| crystal | space group | case | method | result |
|---|---|---|---|---|
| Sr2Mo4Si3GeC2 | I4mm | - | r2SCAN+SOC | volume per atom 16.7 Å³/atom |
| rhombohedral BaBi<sub>2</sub>ZrO<sub>6</sub> | No. 148 | under 4.5 GPa | DFT (r2SCAN) | theoretical min. direct gap 3.130 eV |